Calculated properties

| Compound | System | Theory | Remark | Result |
|---|---|---|---|---|
| bare Co(0001) substrate | ordered monolayer of the thiol C12H10S (R-SH → RS* + ½ H2, R = biphenyl-4-yl), 3.17 × 10¹⁴ molecules/cm², 1 per cell | rev-vdW-DF2 | - | avg. no. of bonds to substrate 3 per molecule; mean d(S_mol–Co_surf) 2.29 Å |
| bare Ru(10-10) substrate | ordered monolayer of the amine C6H7N (R-NH2 → RNH2*, R = phenyl), 4.36 × 10¹⁴ molecules/cm², 2 per cell | rev-vdW-DF2 | - | avg. no. of bonds to substrate 1 per molecule; mean d(N_mol–Ru_surf) 2.23 Å |
| bare Al(111) substrate | ordered monolayer of the carboxylic acid C3H6O2 (R-COOH → RCOO* + ½ H2, R = ethyl), 4.15 × 10¹⁴ molecules/cm², 2 per cell | rev-vdW-DF2 | - | avg. no. of bonds to substrate 2 per molecule; mean d(O_mol–Al_surf) 1.93 Å |
| bare tetragonal SrTiO3(001), TiO2-ended | ordered monolayer of the amine C6H7N (R-NH2 → RNH2*, R = phenyl), 3.3 molecules per nm², 1 per cell | rev-vdW-DF2 | - | avg. no. of bonds to substrate 1 per molecule; N_ads–Ti_surf bond distance 2.38 Å |
| clean rutile SnO2(110) | ordered monolayer of the phosphonic acid C12H11O3P (R-PO(OH)2 → RPO3H* + H*, R = biphenyl-4-yl, H* on a surface anion), 4.66 × 10¹⁴ molecules/cm², 2 per cell | rev-vdW-DF2 | sensitive to the slab's thickness; not every molecule is bonded to the surface; protons moved, so the layer isn't quite the equation's product | avg. no. of bonds to substrate 1 per molecule; mean d(O_mol–Sn_surf) 2.15 Å |
| bare Rh(111) | ordered monolayer of the sulfonic acid C6H6O3S (R-SO3H → RSO3* + ½ H2, R = phenyl), 4.6 molecules per nm², 2 per cell | rev-vdW-DF2 | - | avg. no. of bonds to substrate 3 per molecule; mean d(O_mol–Rh_surf) 2.20 Å |
| clean monoclinic ZrO2(001) | ordered monolayer of the thiol C6H6S (R-SH → RS* + H*, R = phenyl, H* on a surface anion), 3.73 × 10¹⁴ molecules/cm², 1 per cell | rev-vdW-DF2 | - | avg. no. of bonds to substrate 2 per molecule; mean d(S_mol–Zr_surf) 2.87 Å |
| unmodified AlN (10-10) surface | ordered monolayer of the carboxylic acid C8H8O2 (R-COOH → RCOO* + H*, R = benzyl, H* on a surface anion), 4.32 × 10¹⁴ molecules/cm², 2 per cell | rev-vdW-DF2 | - | avg. no. of bonds to substrate 1.5 per molecule; mean d(O_mol–Al_surf) 1.84 Å |
| unmodified GaN (10-10) surface | ordered monolayer of the thiol C12H10S (R-SH → RS* + H*, R = biphenyl-4-yl, H* on a surface anion), 3.04 × 10¹⁴ molecules/cm², 1 per cell | rev-vdW-DF2 | - | avg. no. of bonds to substrate 2 per molecule; mean d(S_mol–Ga_surf) 2.55 Å |
| adsorbate-free α-Al2O3(0001) | ordered monolayer of the phosphonic acid C6H2F5O3P (R-PO(OH)2 → RPO3H* + H*, R = pentafluorophenyl, H* on a surface anion), 2.04 × 10¹⁴ molecules/cm², 2 per cell | rev-vdW-DF2 | protons moved, so the layer isn't quite the equation's product; includes a rearrangement of the surface | avg. no. of bonds to substrate 3 per molecule; mean d(O_mol–Al_surf) 1.84 Å |
| bare CoSi2(111), ending in a Si-Co-Si trilayer | ordered monolayer of the carboxylic acid C7H6O2 (R-COOH → RCOO* + ½ H2, R = phenyl), 3.28 × 10¹⁴ molecules/cm², 2 per cell | rev-vdW-DF2 | - | avg. no. of bonds to substrate 2 per molecule; mean d(O_mol–Si_surf) 1.80 Å; O_ads–Co_surf bond distance 2.00 Å |
| bare Ir(111) substrate | ordered monolayer of the thiol C12H10S (R-SH → RS* + ½ H2, R = biphenyl-4-yl), 3.93 × 10¹⁴ molecules/cm², 2 per cell | rev-vdW-DF2 | - | avg. no. of bonds to substrate 3 per molecule; mean d(S_mol–Ir_surf) 2.54 Å |
| clean rutile GeO2(110) | ordered monolayer of the carboxylic acid C7H6O2 (R-COOH → RCOO* + H*, R = phenyl, H* on a surface anion), 3.74 × 10¹⁴ molecules/cm², 2 per cell | rev-vdW-DF2 | sensitive to the slab's thickness | avg. no. of bonds to substrate 1.5 per molecule; mean d(O_mol–Ge_surf) 2.00 Å |